| Formula | Space group | Case | Method | Remark | Result |
|---|---|---|---|---|---|
| tetragonal SiO2 | No. 92 | tetragonal α-cristobalite, [100] shear on (010) planes, relaxed in all other stresses | r2SCAN | - | true shear stress (at 21% shear strain) 5.54 GPa; true shear stress (at 24.5% shear strain) 6.42 GPa; true shear stress (at 28% shear strain) 7.30 GPa; true shear stress (at 31.5% shear strain) 8.24 GPa; true shear stress (at 35% shear strain) 9.26 GPa; true shear stress (at 38.5% shear strain) 10.4 GPa |
| amorphous InZnO_x (In/Zn = 1/3) | - | Zn atom (bonded to 4 O at 1.96 to 2.15 Å), defect-free, melt-quenched sample 6 | HSE06 on r2SCAN geometries | such values missed their lab check; a learned potential made the glass | quadrupole coupling C_Q of ⁶⁷Zn 38.1 MHz |
| CH3/RhSi(011) (MnP-type, b < a < c setting, Si-terminated) with 20.2 Rh/nm² preadsorbed | - | periodic surface cell of 1.58 square nanometres | rev-vdW-DF2 | this method missed its lab check on clean surfaces | adsorption energy (negative if bound) -2.32 eV; change in adsorption energy from the clean surface (positive if weaker) 0.32 eV |
| O solute at the fcc Ir Σ3 (112)[1-10] STGB | - | interstitial, 2.76 solute atoms/nm² | r2SCAN | - | shortest O-Ir distance 1.90 Å; Bader charge of the O solute -0.90 e; expansion normal to the boundary, relative to the clean one 0.21 Å |
| InSb | - | Pd_i, μi = μi(pure element) for every species | HSE06 | an unsure finite-size correction; a lower state may be missing; a hybrid suits this metal reservoir poorly; not checked against measurements | formation energy with Fermi level in mid gap 0.05 eV; most stable charge with Fermi level in mid gap 0.00 e; formation energy with Fermi level at valence band top (charge 0) 0.05 eV |
| the aqueous oxidation of the Si-Si bond of SiF3-SiF3 (a cluster model of silicon) by HO2⁻ | - | 3 further explicit waters, etchant at 1 mol/L, multistep oxidation | ωB97M-V/C-PCM//B3LYP-D4 | this method missed its lab check | Gibbs energy of the product complex relative to the separated reactants (25 °C) -685.8 kJ/mol |
| the gas-phase abstraction Rh(EtCp)(CO)2 + NH2 → Rh(cyclo[C(CHCH3)CHCHCHCH])(CO)2 + NH3 | - | - | PBE0-D3(BJ)//ωB97X-D3(BJ) | the same calculation in ωB97M-V missed its lab check on activation energies | activation enthalpy at 298 K (from separated reactants, doublet path) 3.3 kJ/mol |
| Mo impurity at the coincidence-matched Cu(111)/Ta(110) (bcc) heterointerface | - | area per solute 0.78 nm², surface cell ratio 14:10, relative rotation 10.2°, residual Ta strain 3.1% / -2.7% | PBEsol | not checked against measurements; an idealized interface, with no sites tried inside the Ta | segregation energy from a substitutional site in bulk Cu (negative if bound) (most stable site) -1.13 eV |
| 4H-SiC | P63mc | vanadium (V, which isn't a vacancy) on Si's site, in its lowest form at each charge | DD-r2SCAN | not checked against measurements | relaxation volume (charge -1, Fermi level at the valence band top) 6.3 Å³; relaxation volume (charge -1, Fermi level at the conduction band bottom) 5.9 Å³; slope of the formation energy with tensile biaxial strain in the (001) plane (charge -1, Fermi level at the valence band top) -163 meV/%; slope of the formation energy with tensile strain under uniaxial stress along [100] (charge -1, Fermi level at the valence band top) -65 meV/% |
| hydroxylated monoclinic ZrO2(-111), with 4.5 bridging OH per nm² | - | surface O atom (bonded to 3 Zr, and to Ti of the adsorbate; 0.9 Å below the adsorbate-free surface's top heavy atom) beside intact adsorbed Ti(NMe2)4, coverage 0.75 per nm² | r2SCAN ΔSCF on r2SCAN+rVV10 geometries | its lab check passed, but had no case like this; a bond of the surface opens | core-level O 1s binding energy (from the vacuum level of the adsorbate-free surface, calibrated to one measured line) 534.17 eV; core-level O 1s binding-energy shift (relative to the substrate's own line) -0.49 eV; initial-state part of the O 1s shift (relative to the substrate's own line) -0.27 eV; final-state (screening) part of the O 1s shift (relative to the substrate's own line) -0.22 eV |
| amorphous InZnO_x (In/Zn = 5/1) | - | 11 non-hydroxyl O atoms (those within 4 Å of the defect) at interstitial H (charge +1; as a hydroxyl; nearest metals Zn at 2.4 Å, In at 2.7 Å, In at 2.8 Å, In at 3.0 Å and In at 3.5 Å) | r2SCAN | not checked against measurements; a learned potential made the glass; without the cell's charged background, about 0.2 eV higher per unit of positive charge | mean initial-state O 1s binding-energy shift (relative to the same atoms without the defect) 0.00 eV |
| baddeleyite-type HfO2 | - | C_O-Si_Hf pair, O site with 4 Hf ligands, mean bond length 2.20 Å, net spin moment 1 μB when the charge is +1 and 0 μB when it is 0 | r2SCAN | it has rearranged away from the named sites; one charge is never the lowest (negative U); such barriers missed their lab check, and real ones can be far lower | classical capture barrier from the configuration-coordinate curves (electron capture at charge +1) 0.13 eV; Marcus capture barrier (electron capture at charge +1) 0.09 eV |
| Ni(CH2CHCH2)2* + H* → Ni(CH2CHCH2)* + CH3CHCH2* step on the (110) surface of NiAl, Al/Ni-terminated and precovered with 10.7 H per nm² | - | periodic surface cell of 0.94 square nanometres | rev-vdW-DF2 | this method missed its lab check on clean surfaces' barriers; the layer rearranges into a higher form than its reference, and a lower one may exist | activation barrier from the separately adsorbed reactants 0.99 eV |
| Hf atom occupying an Pd site in amorphous Pd80Si20 | - | arithmetic mean over sites | r2SCAN | not checked against measurements; a learned potential made the glass; some hops differ from the host atom's; sites were chosen for an easy hop of the host's atom | binding energy to a neighbouring Pd vacancy (positive if they attract) -0.01 eV |
| HF* → F* + H* step on Si-terminated Mo3Si(110) carrying a preadsorbed fluorine density of 17.7 per nm² | - | periodic surface cell of 1.35 square nanometres | harmonic transition-state theory on optB88-vdW//rev-vdW-DF2 | the same calculation in rev-vdW-DF2 missed its lab check on clean surfaces' barriers; the barrier may be too high, as the path starts above the reactants' lowest state; the surface itself rearranges; the layer rearranges into a higher form than its reference, and a lower one may exist | log10 of the reaction probability per collision from the gas (300 °C, if the layer doesn't block it) -18.0 |
| bare Co(0001) | - | surface Co atom (bonded to 9 Co, and to O of the adsorbate; 0.1 Å above the adsorbate-free surface's top heavy atom; one of 3 alike) beside intact adsorbed CF3COOH, coverage 1.19 per nm² | r2SCAN on r2SCAN+rVV10 geometries | - | Bader charge of Co (ground state) 0.19 e; Bader charge of Co (with the core hole, counting its charge) 0.05 e; local spin moment of Co (ground state) 1.93 μB; local spin moment of Co (with the core hole) 0.57 μB; range of the initial-state Co 2p3/2 shifts over the like atoms (highest less lowest) 0.09 eV |
| cubic CoSi2 | No. 225 | Cu_i | r2SCAN | not checked against measurements; it pushes an atom of Co off its site | solution energy (against bulk Cu) 0.54 eV |
| oxygen-vacancy–sulfur complex near the interface of an amorphous HfO2 film on amorphous In2O3 | - | within non-crystalline HfO2, 0.0 Å from interface no. 1 | HSE06 | one site in one model; one charge is only metastable; the glass itself may hold the carrier; the defect moves or rebonds away from this site; includes a wider rearrangement of the stack; an unsure charge correction; its depth differs with its charge; this method missed its lab check | transition level above valence band of amorphous In2O3 (+6/+5) 2.86 eV |
| Ge(100)-p(2×2) with tilted dimers and no adsorbates | - | reaction MgCp2 → Mg(C5H5)* + C5H5* (dissociative adsorption), 1.28 nm² simulation cell | RPBE//r2SCAN+rVV10 | r2SCAN+rVV10 missed its lab check on barriers | activation barrier (from an intermediate) 1.00 eV; transition-state energy (relative to the separated reactants) 1.13 eV; reverse barrier (from an intermediate) 0.30 eV; overall barrier (largest rise from any state to a later one) 1.13 eV |
| MgCl2(10-14) | - | ligand transfer Cl* + Zn(C2H5)2 → C2H5* + ZnCl(C2H5), which hands C2H5 to a top Mg atom (originally bonded to 5 Cl), in-plane supercell area: 1.56 nm2 | RPBE//r2SCAN+rVV10 | r2SCAN+rVV10 missed its lab check on barriers; a lower path may exist; the product has a lower form; the saddle may be that of another motion | overall barrier (largest rise from any state to a later one, desorption included) 1.77 eV |
| interstitial Cu near the interface of HfO2/SiO2 on Si(001) (model 2) | - | 2.4 Å into the amorphous SiO2 from interface 3, the second interface of SiO2 with HfO2, bonded to 2 O at charge +1 | HSE06 | one site in one model | net spin moment (charge state +1) 0.00 μB; length of the Cu atom's shortest bond, to O (charge state +1) 1.952 Å; intrinsic atomic orbital (IAO) charge of the Cu atom (charge state +1) 0.75 e |
| amorphous InZnO_x (In/Zn = 2/1) | - | O atom (neighbours In at 2.04 Å (which has 6 O), In at 2.05 Å (5 O), In at 2.11 Å (5 O)), defect-free, melt-quenched sample 8 | HSE06 ΔSCF on r2SCAN geometries | not checked against measurements; a learned potential made the glass | core-level O 1s binding-energy shift (relative to its element's mean in the defect-free film) -0.34 eV |
| a 4-atom Bi cluster on Ru(0001), with a full layer of H in fcc hollows | - | lowest heaped or upright form | r2SCAN+rVV10 | - | shortest Bi-Bi distance within the cluster 3.05 Å; shortest distance to a surface H atom 2.74 Å; net Bader charge on the cluster 0.86 e; net Hirshfeld spin moment on the cluster 0.0 μB; adhesion energy against the free cluster frozen in this shape (positive if bound) 3.57 eV |
| amorphous GaZnO_x (Ga/Zn = 1/5) | - | O atom (bonded to 1 Ga and 2 Zn; 3.61 Å from the defect) at an O vacancy (charge 0; the missing O was bonded to 1 Ga and 3 Zn; nearest metals Ga at 1.4 Å, Zn at 1.7 Å, Zn at 2.0 Å, Zn at 2.3 Å and Zn at 3.4 Å) | LAK on r2SCAN geometries | such values missed their lab check; a learned potential made the glass | quadrupole coupling C_Q of ¹⁷O 4.70 MHz |